{"compound": "amorphous Hf89Ba11 oxide", "method": "r2SCAN+rVV10", "remark": "a learned potential made the glass", "300 K min. thermal conductivity (Cahill-Pohl) [W/mK]": 0.84, "glass-limit thermal conductivity from Cahill's formula for T ≫ Θ_D [W/mK]": 0.92, "longitudinal speed of sound [km s⁻¹]": 4.59, "shear wave speed [km s⁻¹]": 2.37}
{"compound": "Si₀.₅₉Sr₀.₃₃Ca₀.₀₈O₀.₆₅N₀.₆₃ glass", "method": "r2SCAN+rVV10", "remark": "a learned potential made the glass", "300 K min. thermal conductivity (Cahill-Pohl) [W/mK]": 1.0, "glass-limit thermal conductivity from Cahill's formula for T ≫ Θ_D [W/mK]": 1.2, "longitudinal speed of sound [km s⁻¹]": 5.95, "shear wave speed [km s⁻¹]": 3.20}
{"compound": "In₂O₃-ZnO-SnO₂ glass (molar ratio 29.9:45.5:24.7)", "method": "r2SCAN+rVV10", "remark": "a learned potential made the glass", "300 K min. thermal conductivity (Cahill-Pohl) [W/mK]": 0.91, "glass-limit thermal conductivity from Cahill's formula for T ≫ Θ_D [W/mK]": 1.0, "longitudinal speed of sound [km s⁻¹]": 4.96, "shear wave speed [km s⁻¹]": 2.49}
{"compound": "HfO₂–ZrO₂–Al₂O₃ glass (55.1 mol% HfO₂, 32.6 mol% ZrO₂, 12.4 mol% Al₂O₃)", "method": "r2SCAN+rVV10", "remark": "a learned potential made the glass", "300 K min. thermal conductivity (Cahill-Pohl) [W/mK]": 1.0, "glass-limit thermal conductivity from Cahill's formula for T ≫ Θ_D [W/mK]": 1.2, "longitudinal speed of sound [km s⁻¹]": 5.32, "shear wave speed [km s⁻¹]": 2.78}
{"compound": "HfO₂–La₂O₃–SiO₂ glass (64.8 mol% HfO₂, 11.7 mol% La₂O₃, 23.5 mol% SiO₂)", "method": "r2SCAN+rVV10", "remark": "a learned potential made the glass", "300 K min. thermal conductivity (Cahill-Pohl) [W/mK]": 0.89, "glass-limit thermal conductivity from Cahill's formula for T ≫ Θ_D [W/mK]": 0.98, "longitudinal speed of sound [km s⁻¹]": 4.74, "shear wave speed [km s⁻¹]": 2.52}
{"compound": "Si₀.₅₃Ca₀.₄₇O₀.₈₁N₀.₄₈ glass", "method": "r2SCAN+rVV10", "remark": "a learned potential made the glass", "300 K min. thermal conductivity (Cahill-Pohl) [W/mK]": 1.2, "glass-limit thermal conductivity from Cahill's formula for T ≫ Θ_D [W/mK]": 1.5, "longitudinal speed of sound [km s⁻¹]": 6.93, "shear wave speed [km s⁻¹]": 3.80}
{"compound": "Al₂O₃–P₂O₅–B₂O₃ glass (64 mol% Al₂O₃, 25 mol% P₂O₅, 11 mol% B₂O₃)", "method": "r2SCAN+rVV10", "remark": "a learned potential made the glass", "300 K min. thermal conductivity (Cahill-Pohl) [W/mK]": 1.3, "glass-limit thermal conductivity from Cahill's formula for T ≫ Θ_D [W/mK]": 1.5, "longitudinal speed of sound [km s⁻¹]": 6.74, "shear wave speed [km s⁻¹]": 3.76}
{"compound": "amorphous Si82Al18 oxynitride with 73% N", "method": "r2SCAN+rVV10", "remark": "a learned potential made the glass", "300 K min. thermal conductivity (Cahill-Pohl) [W/mK]": 1.5, "glass-limit thermal conductivity from Cahill's formula for T ≫ Θ_D [W/mK]": 2.1, "longitudinal speed of sound [km s⁻¹]": 9.08, "shear wave speed [km s⁻¹]": 5.21}
{"compound": "In₁₇Ge₁₅Se₆₈ glass (at.%)", "method": "r2SCAN+rVV10", "remark": "a learned potential made the glass; its conductivities tend to be high", "300 K min. thermal conductivity (Cahill-Pohl) [W/mK]": 0.30, "glass-limit thermal conductivity from Cahill's formula for T ≫ Θ_D [W/mK]": 0.31, "longitudinal speed of sound [km s⁻¹]": 2.49, "shear wave speed [km s⁻¹]": 1.38}
{"compound": "Ge₂₀Si₁₂As₅Se₆₃ glass (at.%)", "method": "r2SCAN+rVV10", "remark": "a learned potential made the glass; its conductivities tend to be high", "300 K min. thermal conductivity (Cahill-Pohl) [W/mK]": 0.28, "glass-limit thermal conductivity from Cahill's formula for T ≫ Θ_D [W/mK]": 0.28, "longitudinal speed of sound [km s⁻¹]": 2.32, "shear wave speed [km s⁻¹]": 1.27}
{"compound": "Si₃₆N₃₅C₂₉ glass (mass density 2.756 g cm⁻³)", "method": "r2SCAN+rVV10", "remark": "a learned potential made the glass", "300 K min. thermal conductivity (Cahill-Pohl) [W/mK]": 1.6, "glass-limit thermal conductivity from Cahill's formula for T ≫ Θ_D [W/mK]": 2.5, "longitudinal speed of sound [km s⁻¹]": 10.1, "shear wave speed [km s⁻¹]": 5.94}
{"compound": "As₅Sb₂₅Te₄₅Se₂₅ glass (at.%)", "method": "r2SCAN+rVV10", "remark": "a learned potential made the glass; its conductivities tend to be high", "300 K min. thermal conductivity (Cahill-Pohl) [W/mK]": 0.23, "glass-limit thermal conductivity from Cahill's formula for T ≫ Θ_D [W/mK]": 0.23, "longitudinal speed of sound [km s⁻¹]": 2.12, "shear wave speed [km s⁻¹]": 1.10}
{"compound": "amorphous Ti61Hf31Pb8 oxide", "method": "r2SCAN+rVV10", "remark": "a learned potential made the glass", "300 K min. thermal conductivity (Cahill-Pohl) [W/mK]": 0.99, "glass-limit thermal conductivity from Cahill's formula for T ≫ Θ_D [W/mK]": 1.1, "longitudinal speed of sound [km s⁻¹]": 5.18, "shear wave speed [km s⁻¹]": 2.70}
{"compound": "amorphous Ti38Nb29Si17Al16 oxide", "method": "r2SCAN+rVV10", "remark": "a learned potential made the glass", "300 K min. thermal conductivity (Cahill-Pohl) [W/mK]": 1.1, "glass-limit thermal conductivity from Cahill's formula for T ≫ Θ_D [W/mK]": 1.2, "longitudinal speed of sound [km s⁻¹]": 5.71, "shear wave speed [km s⁻¹]": 3.12}
{"compound": "HfO₂–Sc₂O₃ glass (72.6 mol% HfO₂, 27.4 mol% Sc₂O₃)", "method": "r2SCAN+rVV10", "remark": "a learned potential made the glass", "300 K min. thermal conductivity (Cahill-Pohl) [W/mK]": 1.0, "glass-limit thermal conductivity from Cahill's formula for T ≫ Θ_D [W/mK]": 1.2, "longitudinal speed of sound [km s⁻¹]": 5.45, "shear wave speed [km s⁻¹]": 2.81}
{"compound": "C₆₀B₄₀ glass (mass density 2.356 g cm⁻³)", "method": "r2SCAN+rVV10", "remark": "a learned potential made the glass", "300 K min. thermal conductivity (Cahill-Pohl) [W/mK]": 1.8, "glass-limit thermal conductivity from Cahill's formula for T ≫ Θ_D [W/mK]": 3.6, "longitudinal speed of sound [km s⁻¹]": 12.1, "shear wave speed [km s⁻¹]": 6.94}
{"compound": "HfO₂–SiO₂–Al₂O₃ glass (62.4 mol% HfO₂, 31.7 mol% SiO₂, 5.8 mol% Al₂O₃)", "method": "r2SCAN+rVV10", "remark": "a learned potential made the glass", "300 K min. thermal conductivity (Cahill-Pohl) [W/mK]": 0.89, "glass-limit thermal conductivity from Cahill's formula for T ≫ Θ_D [W/mK]": 0.98, "longitudinal speed of sound [km s⁻¹]": 4.61, "shear wave speed [km s⁻¹]": 2.56}
{"compound": "B₄₄C₅₆ glass (at.%, mass density 2.977 g cm⁻³)", "method": "r2SCAN+rVV10", "remark": "a learned potential made the glass; the glass is under strong stress", "300 K min. thermal conductivity (Cahill-Pohl) [W/mK]": 1.9, "glass-limit thermal conductivity from Cahill's formula for T ≫ Θ_D [W/mK]": 5.1, "longitudinal speed of sound [km s⁻¹]": 14.6, "shear wave speed [km s⁻¹]": 8.51}
{"compound": "Al₂O₃–Y₂O₃ glass (64 mol% Al₂O₃, 36 mol% Y₂O₃)", "method": "r2SCAN+rVV10", "remark": "a learned potential made the glass", "300 K min. thermal conductivity (Cahill-Pohl) [W/mK]": 1.2, "glass-limit thermal conductivity from Cahill's formula for T ≫ Θ_D [W/mK]": 1.4, "longitudinal speed of sound [km s⁻¹]": 6.49, "shear wave speed [km s⁻¹]": 3.43}
{"compound": "ZnO–Ga₂O₃–SiO₂ glass (65.9 mol% ZnO, 13.6 mol% Ga₂O₃, 20.5 mol% SiO₂)", "method": "r2SCAN+rVV10", "remark": "a learned potential made the glass", "300 K min. thermal conductivity (Cahill-Pohl) [W/mK]": 0.96, "glass-limit thermal conductivity from Cahill's formula for T ≫ Θ_D [W/mK]": 1.1, "longitudinal speed of sound [km s⁻¹]": 5.16, "shear wave speed [km s⁻¹]": 2.60}
{"compound": "amorphous Si57K30P13 oxide", "method": "r2SCAN+rVV10", "remark": "a learned potential made the glass", "300 K min. thermal conductivity (Cahill-Pohl) [W/mK]": 0.79, "glass-limit thermal conductivity from Cahill's formula for T ≫ Θ_D [W/mK]": 0.86, "longitudinal speed of sound [km s⁻¹]": 4.46, "shear wave speed [km s⁻¹]": 2.59}
{"compound": "amorphous Si56Mg36Al8 oxide", "method": "r2SCAN+rVV10", "remark": "a learned potential made the glass", "300 K min. thermal conductivity (Cahill-Pohl) [W/mK]": 1.2, "glass-limit thermal conductivity from Cahill's formula for T ≫ Θ_D [W/mK]": 1.4, "longitudinal speed of sound [km s⁻¹]": 6.41, "shear wave speed [km s⁻¹]": 3.59}
{"compound": "Sb₄₃S₅₇ glass (at.%)", "method": "r2SCAN+rVV10", "remark": "a learned potential made the glass; its conductivities tend to be high", "300 K min. thermal conductivity (Cahill-Pohl) [W/mK]": 0.31, "glass-limit thermal conductivity from Cahill's formula for T ≫ Θ_D [W/mK]": 0.31, "longitudinal speed of sound [km s⁻¹]": 2.47, "shear wave speed [km s⁻¹]": 1.35}
{"compound": "La₀.₇₇Lu₀.₂₃O₁.₂₁N₀.₂ glass", "method": "r2SCAN+rVV10", "remark": "a learned potential made the glass", "300 K min. thermal conductivity (Cahill-Pohl) [W/mK]": 0.66, "glass-limit thermal conductivity from Cahill's formula for T ≫ Θ_D [W/mK]": 0.71, "longitudinal speed of sound [km s⁻¹]": 4.32, "shear wave speed [km s⁻¹]": 2.11}
{"compound": "In₁₁Sb₁₂Te₇₇ glass (at.%)", "method": "r2SCAN+rVV10", "remark": "a learned potential made the glass; its conductivities tend to be high", "300 K min. thermal conductivity (Cahill-Pohl) [W/mK]": 0.23, "glass-limit thermal conductivity from Cahill's formula for T ≫ Θ_D [W/mK]": 0.23, "longitudinal speed of sound [km s⁻¹]": 2.21, "shear wave speed [km s⁻¹]": 1.17}
{"compound": "Ge₂₀Si₂₀Sb₂₉Te₃₁ glass (at.%)", "method": "r2SCAN+rVV10", "remark": "a learned potential made the glass; its conductivities tend to be high", "300 K min. thermal conductivity (Cahill-Pohl) [W/mK]": 0.34, "glass-limit thermal conductivity from Cahill's formula for T ≫ Θ_D [W/mK]": 0.35, "longitudinal speed of sound [km s⁻¹]": 2.86, "shear wave speed [km s⁻¹]": 1.63}
{"compound": "HfO₂–La₂O₃ glass (92.5 mol% HfO₂, 7.5 mol% La₂O₃)", "method": "r2SCAN+rVV10", "remark": "a learned potential made the glass", "300 K min. thermal conductivity (Cahill-Pohl) [W/mK]": 0.88, "glass-limit thermal conductivity from Cahill's formula for T ≫ Θ_D [W/mK]": 0.97, "longitudinal speed of sound [km s⁻¹]": 4.67, "shear wave speed [km s⁻¹]": 2.45}
{"compound": "SiO₂–Al₂O₃–B₂O₃ glass (76.5 mol% SiO₂, 19.1 mol% Al₂O₃, 4.3 mol% B₂O₃)", "method": "r2SCAN+rVV10", "remark": "a learned potential made the glass", "300 K min. thermal conductivity (Cahill-Pohl) [W/mK]": 1.1, "glass-limit thermal conductivity from Cahill's formula for T ≫ Θ_D [W/mK]": 1.2, "longitudinal speed of sound [km s⁻¹]": 5.92, "shear wave speed [km s⁻¹]": 3.54}
{"compound": "amorphous Hf83W17 oxide", "method": "r2SCAN+rVV10", "remark": "a learned potential made the glass", "300 K min. thermal conductivity (Cahill-Pohl) [W/mK]": 0.80, "glass-limit thermal conductivity from Cahill's formula for T ≫ Θ_D [W/mK]": 0.86, "longitudinal speed of sound [km s⁻¹]": 4.21, "shear wave speed [km s⁻¹]": 2.25}
{"compound": "Se₆₀Ge₃₀P₁₀ glass", "method": "r2SCAN+rVV10", "remark": "a learned potential made the glass; its conductivities tend to be high", "300 K min. thermal conductivity (Cahill-Pohl) [W/mK]": 0.29, "glass-limit thermal conductivity from Cahill's formula for T ≫ Θ_D [W/mK]": 0.30, "longitudinal speed of sound [km s⁻¹]": 2.40, "shear wave speed [km s⁻¹]": 1.35}
{"compound": "Ge₃₃Sb₂₆Te₃₀S₁₁ glass (at.%)", "method": "r2SCAN+rVV10", "remark": "a learned potential made the glass; its conductivities tend to be high", "300 K min. thermal conductivity (Cahill-Pohl) [W/mK]": 0.32, "glass-limit thermal conductivity from Cahill's formula for T ≫ Θ_D [W/mK]": 0.33, "longitudinal speed of sound [km s⁻¹]": 2.70, "shear wave speed [km s⁻¹]": 1.49}
{"compound": "Ge₅₀Te₂₃S₂₇ glass (at.%)", "method": "r2SCAN+rVV10", "remark": "a learned potential made the glass; its conductivities tend to be high", "300 K min. thermal conductivity (Cahill-Pohl) [W/mK]": 0.38, "glass-limit thermal conductivity from Cahill's formula for T ≫ Θ_D [W/mK]": 0.39, "longitudinal speed of sound [km s⁻¹]": 2.95, "shear wave speed [km s⁻¹]": 1.65}